{"formula": "Ni1 Ru1 Y2 Zn1", "sg": "#44", "case": "biaxially strained by +1% in the (001) plane", "xc": "MACE-MPA-0 (machine-learned potential)", "remark": "without LO-TO splitting", "ω_max(Γ) [cm^-1]": 188}
{"formula": "Cl", "sg": "#14", "xc": "HSE06+D3(BJ)", "remark": "doubtful: it relaxed to a cell whose proportions differ from the given one's by over 8%", "wavenumber of the lowest-lying optical phonon at the Brillouin zone centre (negative if imaginary) [cm^-1]": 55.50}
{"formula": "Ba1 Ca1 Cu2 P2", "sg": "#164", "xc": "PET-MAD-S 1.6 (machine-learned potential)", "G_VRH [GPa]": 46.97, "Hill-averaged Young's modulus [GPa]": 114.5, "stiffness matrix element C11 [GPa]": 146.5, "stiffness matrix element C12 [GPa]": 32.19, "stiffness matrix element C13 [GPa]": 38.33, "stiffness matrix element C33 [GPa]": 106.5}
{"formula": "La1 Mg1 Pt1", "sg": "#129", "xc": "GGA-PBEsol", "volume [Å³/atom]": 23}
{"formula": "C15 NbCr2", "sg": "#227", "case": "under uniaxial strain of +2.4% in the [110] direction", "xc": "r²SCAN", "remark": "without LO-TO splitting", "ω_max(Γ) [cm^-1]": 403}
{"formula": "NbNi4", "sg": "I4/m", "xc": "SCAN+rVV10", "electronic DOS in a window of about ±0.2 eV centered on the Fermi energy [states/eV per atom]": 1.146}
{"formula": "Cd2 Pb3 S5", "sg": "#166", "xc": "HSE", "theoretical energy band gap [eV]": 1.5}
{"formula": "Cu1 La2 P2 Pt1", "sg": "#187", "xc": "r²SCAN", "volume [Å³/atom]": 21}
{"formula": "Bi2Te3-type In2Te3", "case": "+2.4% [0001] uniaxial strain, lateral dimensions fixed", "xc": "HSE06+D3(BJ)", "electronic DOS in a window of about ±0.2 eV centered on the Fermi energy [states/eV per atom]": 0.167, "E(ε) − E(0) [meV atom⁻¹]": 2.979, "stress along the uniaxial loading direction (positive for tension) [GPa]": 1.256}
{"formula": "Ga1 H1 K1", "sg": "#166", "xc": "MACE-MPA-0 (machine-learned potential)", "wavenumber of the lowest-lying optical phonon at the Brillouin zone centre (negative if imaginary) [cm^-1]": 110.1}
{"formula": "P1 S1 Sc2", "sg": "#123", "xc": "LAK", "remark": "doubtful: it includes the strain energy of another functional's geometry", "ScS–ScP mixing energy (Fm-3m endmembers as reference) [meV atom⁻¹]": -59.31}
{"formula": "Cd1 Mg4 O5", "sg": "#119", "xc": "MACE-MPA-0 (machine-learned potential)", "volume [Å³/atom]": 13}
{"formula": "PdAuAgIn", "sg": "I-4m2", "xc": "MACE-MPA-0 (machine-learned potential)", "wavenumber of the lowest-lying optical phonon at the Brillouin zone centre (negative if imaginary) [cm^-1]": 75.34}
{"formula": "Cd2 Mg4 Se1 Te5", "sg": "#1", "xc": "GGA-PBEsol", "ε_s": 9}
{"formula": "BaPdNiAl", "sg": "R3m", "xc": "HSE", "formation energy per atom [eV per atom]": -0.6}
{"formula": "LiAlS2", "sg": "I-42d", "xc": "GGA-PBEsol", "ε_s": 7}